First-principles data

Crystal & Space group & Method & Result \\
\hline
CeZr$_2$N$_4$ & R$\bar{3}$m & DFT-r2SCAN & electron density-of-states effective mass 13 mₑ; 300 K effective density of conduction-band states N$_C$ 1.1e+21 cm^-3; energy of the next conduction band above the lowest one 0.15 eV; effective hole mass 0.77 mₑ; effective hole mass for density of states calculations 0.72 mₑ; hole effective density of states (Nv) at 300 K 1.5e+19 cm^-3 \\
Sr(AsF$_3$)(AsF$_6$)$_2$ & P2$_1$2$_1$2$_1$ & DFT-r2SCAN & electron density-of-states effective mass 4.5 mₑ; 300 K effective density of conduction-band states N$_C$ 2.4e+20 cm^-3; energy of the next conduction band above the lowest one 0.00 eV; effective hole mass for density of states calculations 20 mₑ; hole effective density of states (Nv) at 300 K 2.2e+21 cm^-3; energy spacing of the two uppermost valence bands 0.00 eV \\